First-principles data

According to DFT-HSE06, the C–B complex (C(N)–B(N)) in hexagonal BN (at the measured lattice, charge 0, spin 1/2, about C1 symmetry, nucleus: B with 2 N at 1.44 to 1.48 Å and 1 B at 1.76 Å, 1.76 Å from the atom with the most spin) has a ¹¹B nuclear quadrupole coupling eQV_zz/h of 3.34 MHz, a η_EFG of 0.30, a Voronoi spin population of the atom of 0.115 electrons, a s-orbital spin population in the atom's PAW sphere of 0.009 electrons and a l = 1 component of the spin population in the atom's PAW sphere of 0.043 electrons.